DFT results

Ca4OF6 (P63mc, No. 186) by r²SCAN+rVV10 → formation energy per atom -4.00 eV per atom
Mg3AlBN4 (P2/m, No. 10) by GGA-PBE → formation energy per atom -0.97 eV per atom
Ba3BiCl3 (Pm-3m, No. 221) by r²SCAN+rVV10 → formation energy per atom -2.22 eV per atom
beta-copper(II) pyrophosphate by GGA-PBEsol → formation energy per atom -1.63 eV per atom